* L12 Al3Ti (Pm-3m): optPBE-vdW density of states within about 0.4 eV of the Fermi energy 0.563 states/eV per atom
* Cu2HgSeSnTe3 (Cm), As dopant on a Se site (AsSe), 1 of 4 replaced: HSEsol density of states within about 0.4 eV of the Fermi energy 0.201 states/eV per atom
* Ga5YZn (P4/mmm), In dopant on a Ga site (InGa) (11-fold site), 1 of 20 replaced: PBEsol density of states within about 0.4 eV of the Fermi energy 0.345 states/eV per atom
* Hf3S4Te2 (C2/m), Bi dopant on a Hf site (BiHf) (5-fold site), 1 of 9 replaced: r²SCAN-L (remark: doubtful: the average over energy may be far from the value at the Fermi level itself, and can even change the other way) density of states within about 0.4 eV of the Fermi energy 0.137 states/eV per atom
* AgBa2Pd3Sb4 (P-4m2): OFR2 density of states within about 0.4 eV of the Fermi energy 0.457 states/eV per atom
* Au2CuSn (R3m), Li substituting for Au (10-fold site), 1 in 16: SOGGA density of states within about 0.4 eV of the Fermi energy 0.327 states/eV per atom
* SrMg11Pt (C2/m), Ba substituting for Sr, 1 in 4: r2SCAN density of states within about 0.4 eV of the Fermi energy 0.469 states/eV per atom
* LaIrPdGa2 (P4/nmm), neutral Pd vacancy, 30-atom cell: r2SCAN density of states within about 0.4 eV of the Fermi energy 0.649 states/eV per atom